crystal, space group, system, theory, result
IrPtAl4, "C2/m, no. 12", -, MACE-MPA-0 (machine-learned potential), bulk elastic modulus 178 GPa
Al5P3BiSb, R3m, -, HSE06, computed minimum direct energy gap 0.561 eV
Ag2Au3Zn, "P4/mmm, no. 123", on the lattice of Ag2Pd3Zn, HISS+SOC, DOS near E_F (about ±0.2 eV) 0.233 states/eV per atom
LaAgZn2, "R3m, no. 160", -, PBEsol, orientation-averaged ρλ product 13.52 10⁻¹⁶ Ω m²; product of resistivity and electron mean free path in the ab plane 11.07 10⁻¹⁶ Ω m²; ρλ along the c-axis 24.30 10⁻¹⁶ Ω m²; isotropic Poisson ratio (VRH) 0.364; longitudinal wave speed c_L in a polycrystal 3.571 km/s; v_t (polycrystal) 1.653 km/s
GaAl2BP4, "Amm2, no. 38", -, LDA, heat of formation -0.4 eV atom⁻¹
NbPt3, Pm-3m, on the lattice of NbCo3, MACE-MPA-0 (machine-learned potential), lowest zone-centre optic mode frequency (negative when imaginary) 189.0 1/cm
Ti3Mg2, R-3m, -, LDA, DOS near E_F (about ±0.2 eV) 1.541 states/eV per atom; DOS spin polarization near E_F 1.02 %; largest local spin magnetic moment μ_spin 0.496 Bohr magnetons
Sr2PdPtO6, "P312, no. 149", -, PBEsol, bulk elastic modulus 98 GPa